Calculated properties

amorphous InGaZnO4 with a low mass density of 4.75 g cm⁻³, O atom (bonded to 2 In and 1 Ga at 1.81 to 2.22 Å), non-defective cell, melt-quench realization 8 by LAK on r2SCAN geometries (remark: such values missed their lab check; a learned potential made the glass; the sign means little, as η is near 1) => NQCC C_Q for ¹⁷O -4.95 MHz